Computed values

Compound & Method & Remark & Adatom–Mn bond length (shortest) at the most stable site [Å] & Δz from the clean surface's topmost atom, at the most stable binding site [Å] & QTAIM (Bader) charge at the minimum-energy site [e] & Adatom local spin magnetic moment, magnitude, by Hirshfeld analysis at the energetically most favorable site [μB] \\
\hline
single tungsten adatom on Al(111) whose surface layer is a quarter Mn & PBEsol & the adatom is metastable, as it's lower once it enters or rearranges the surface; the adatom is partly embedded, or the surface buckles under it; the added element's arrangement is assumed & 2.19 & 0.84 & -1.75 & 0.45 \\